Calculated properties

We ran PBEsol on TaNb6Co6 (10-11) (#166) (film thickness 4.2 Å) and found that its surface energy is 3.08 J/m².

When wolframite-type magnesium molybdate (110) (#13) (film thickness 7.2 Å) is calculated with r2SCAN+rVV10, the surface energy is 1.03 J/m².

We ran PBEsol on the (11-20) surface of Ga4N3P (R3m) (5.0 Å film) and found that its surface energy is 1.17 J/m².

When the (010) surface of MoRuNi (P21/m) (8.4 Å film) is calculated with r2SCAN+rVV10 (remark: doubtful: it includes the strain energy of another functional's geometry), the surface energy is 2.99 J/m².

When CoNbGe2 (101) (#129) (film thickness 13.5 Å) is calculated with r2SCAN, the surface energy is 1.81 J/m².

We ran EAM (force field) on CoNi5 (100) (#65) (film thickness 10.4 Å) and found that its surface energy is 2.29 J/m².

When SrMgAgAl2 (010) (#44) (film thickness 9.0 Å) is calculated with AM05 (remark: doubtful: it includes the strain energy of another functional's geometry), the surface energy is 0.97 J/m².

We ran HSE06 on Ni6GaAl5 (010) (#65) (film thickness 6.1 Å) (remark: doubtful: it includes the strain energy of another functional's geometry) and found that its surface energy is 1.75 J/m².

We ran PET-OMAD-S (machine-learned potential) on the (010) surface of Ba4Sr3Ca2 (C2/m) (6.7 Å film) and found that its surface energy is 0.26 J/m².

When the (100) surface of LaCu3P2 (C2/m) (19.8 Å film) is calculated with SOGGA (remark: doubtful: it includes the strain energy of another functional's geometry), the surface energy is 1.61 J/m².

We ran WC on the (100) surface of Nb4Pt (Fmmm) (6.9 Å film) (remark: doubtful: it includes the strain energy of another functional's geometry) and found that its surface energy is 2.86 J/m².

We ran PBEsol on Y6BiSe5 (010) (#12) (film thickness 12.3 Å) and found that its surface energy is 0.98 J/m².

When Ta3Ru2Al (110) (#123) (film thickness 6.3 Å) is calculated with vdW-DF-C09 (remark: doubtful: it includes the strain energy of another functional's geometry), the surface energy is 2.69 J/m².

We ran HSE03 on TiIrCoAl (110) (#99) (film thickness 10.6 Å) (remark: doubtful: it includes the strain energy of another functional's geometry) and found that its surface energy is 1.71 J/m².

When Ba4InO (001) (#88) (film thickness 9.0 Å) is calculated with PBEsol, the surface energy is 0.37 J/m².

When ReAl12 (001) (#204) (film thickness 3.7 Å) is calculated with PBEsol, the surface energy is 1.39 J/m².